Calculated properties

r2SCAN predicts that Hf₃Zr₂TaN₆ (C2/m) has a Hf 5d contribution to N(E_F) in states per eV per Hf atom of 0.37, a Zr 4d contribution to N(E_F) in states per eV per Zr atom of 0.59, a Ta 5d contribution to N(E_F) in states per eV per Ta atom of 0.77 and a N 2p contribution to N(E_F) in states per eV per N atom of 0.11.

r2SCAN predicts that MgNi14Ir (Amm2) has a computed VBM–CBM gap of 0.00 eV.

r2SCAN predicts that Ta₅Ga (Cmmm) has a ΔE_f of -0.09 eV/atom.

r2SCAN predicts that Zr₂CuSi₂ (C2/m) has an average Bader volume per Zr atom of 14.9 Å^3, an average Bader volume per Cu atom of 14.3 Å^3 and an average Bader volume per Si atom of 18.8 Å^3.

r2SCAN predicts that Sr₆PdAu₂ (Pnnm) has a ρλ along the worst axis of 112 ×10⁻¹⁶ Ω m².

r2SCAN gives Nb₃Rh₃Ir₂ (Pmmm) a ΔE_f of -0.56 eV/atom.

r2SCAN predicts that Sr2CuGe2 (C2/m) has a C44 of 37.8 GPa, a C55 of 34.1 GPa, a C66 of 28.0 GPa, a C15 of -8.9 GPa, a C25 of 3.4 GPa and a C35 of -13.5 GPa.

r2SCAN+rVV10 gives Ag₂Al₂TeSe₃ (C2) an Ag 4d orbital occupancy per atom of 9.9, a barycentre of the filled part of the Ag 4d band referenced to the valence band edge E_v of -3.17 eV, an Al 3p orbital occupancy per atom of 1.7, a Te 5s orbital occupancy per atom of 1.7, a barycentre of the filled part of the Te 5s band referenced to the valence band edge E_v of -11.02 eV and a Te 5p orbital occupancy per atom of 4.6.

r2SCAN predicts that Mg2Au8In (Immm) has an Au 5d orbital occupancy per atom of 9.8, an occupied Au 5d band center relative to the Fermi level of -4.60 eV, an In 5s orbital occupancy per atom of 1.3, an occupied In 5s band center relative to the Fermi level of -6.50 eV, an In 5p orbital occupancy per atom of 2.7 and an occupied In 5p band center relative to the Fermi level of -3.98 eV.

r2SCAN+rVV10 gives C₄H₉CdCl₃N₂O (P2₁/c) an avg. Bader charge (N) of -1.35 e, an avg. Bader charge (H) of 0.32 e, an avg. Bader charge (Cd) of 1.24 e, an avg. Bader charge (C) of 0.48 e, an avg. Bader charge (O) of -1.23 e and an avg. Bader charge (Cl) of -0.69 e.

r2SCAN+rVV10 predicts that FrInP₂S₇ (C2) has an electron effective mass along [010] of 1.2 mₑ, an electron effective mass at 11° from the a axis of 1.7 mₑ and an electron effective mass at 11° from the normal to the ab plane of 3.3 mₑ.

r2SCAN+rVV10 gives Fr₂Tl₃Cl₅ (C2/m) a shortest Tl–Cl distance of 3.08 Å and a shortest Fr–Cl distance of 3.53 Å.

r2SCAN with spin–orbit coupling gives Tl₂Y₂ZrSe₆ (C2/m) a r²SCAN bandgap including SOC of 1.15 eV.

r2SCAN+rVV10 gives Ba3In4Bi2 (C2/m) an occupied Bi 6s band center relative to the Fermi level of -10.79 eV, a Bi 6p orbital occupancy per atom of 4.1 and an occupied Bi 6p band center relative to the Fermi level of -2.15 eV.

r2SCAN gives RaAl₂As₂O₇ (R32) a V_zz at the Ra nucleus of 6.90 ×10²¹ V/m², a radium electric field gradient (EFG) asymmetry parameter of 0.00, a V_zz at the Al nucleus of -1.65 ×10²¹ V/m², an aluminum electric field gradient (EFG) asymmetry parameter of 0.00, an absolute value of the nuclear quadrupole coupling constant of aluminum of 5.83 MHz and a highest NQR transition frequency for Al of 1.75 MHz.

r2SCAN+rVV10 gives NdSmGeBr₂ (P3m1) (remark: 4f levels left out) a computed VBM–CBM gap of 0.24 eV.

r2SCAN+rVV10 predicts that Y₈Ge₃AsTe₄ (R3̄m) has a reflectance (λ = 450 nm) of 33 %, a reflectance (λ = 550 nm) of 36 %, a reflectance (λ = 633 nm) of 38 % and a reflectance (λ = 650 nm) of 38 %.

r2SCAN predicts that HfAsSe (Immm) has a V_zz at the Hf nucleus of -8.30 ×10²¹ V/m², a hafnium electric field gradient (EFG) asymmetry parameter of 0.53, an absolute value of the nuclear quadrupole coupling constant of hafnium of 677 MHz, a highest NQR transition frequency for Hf of 141 MHz, a V_zz at the As nucleus of 21.6 ×10²¹ V/m² and an arsenic electric field gradient (EFG) asymmetry parameter of 0.40.

r2SCAN predicts that LaY₂Al₂ (P4/mbm) has a La 5d orbital occupancy per atom of 2.4, an occupied La 5d band center relative to the Fermi level of -1.00 eV, a La 4f orbital occupancy per atom of 0.1, an occupied La 4f band center relative to the Fermi level of -0.63 eV, an Y 4d orbital occupancy per atom of 2.0 and an occupied Y 4d band center relative to the Fermi level of -1.28 eV.

r2SCAN gives Zn₂Ga (I4/mmm) a ρλ along the worst axis of 20.5 ×10⁻¹⁶ Ω m².

r2SCAN predicts that La₂PdPtSi₄ (Amm2) has a shear modulus of 60.2 GPa, a Young's modulus E of 154 GPa, a Poisson's ratio of 0.28, a crystal density of 7.29 g/cc, an incompressibility K of 117 GPa and a universal elastic anisotropy index of 0.12.

r2SCAN predicts that Sr₂Ir₂Zn₃Ga (Cm) has a C11 of 86.8 GPa, a C12 of 29.7 GPa, a C13 of 32.2 GPa, a C22 of 118 GPa, a C23 of 59.6 GPa and a C33 of 76.6 GPa.

r2SCAN predicts that La₂PtSn₄ (Amm2) has a bulk modulus K of 67 GPa.

r2SCAN gives Cs₄Cd₂PbGe (Amm2) a ΔE_f of -0.24 eV/atom.

r2SCAN+rVV10 predicts that C₁₀H₁₄Cl₂F₅N₃Ti (C2/c) has a splitting of the top two valence bands of 0.55 eV.

r2SCAN+rVV10 gives CsRbWSe4 (P21/m) a convex hull distance ΔE_hull of 3 meV per atom, a cohesive energy of 3.98 eV/atom, a crystal density of 4.92 g/cc and a formation energy per atom including spin-orbit coupling of -1.002 eV/atom.

r2SCAN gives NdCo₁₂B₆ (R3̄m) an atomic volume of 9.9 Å^3/atom.

r2SCAN gives Yb₂AlSi₂ (P4/mbm) a Si 3p orbital occupancy per atom of 2.8 and an occupied Si 3p band center relative to the Fermi level of -2.86 eV.

r2SCAN gives Ti₈Sn₂Bi (C2/m) a net magnetic moment μ of 0.00 μB per atom.

r2SCAN predicts that BaAu₂In₂ (Pnma) has a ρλ along the worst axis of 30.5 ×10⁻¹⁶ Ω m².

r2SCAN gives MgGe₂ (R3̄m) a real relative permittivity (n² − k²) at 633 nm of 16 and an imaginary part of the dielectric constant at a wavelength of 633 nm of 13.

r2SCAN gives HfTi₅In₄ (P4/mmm) a C11 of 204 GPa, a C12 of 38.3 GPa, a C13 of 65.9 GPa, a C33 of 159 GPa, a C44 of 81.2 GPa and a C66 of 36.2 GPa.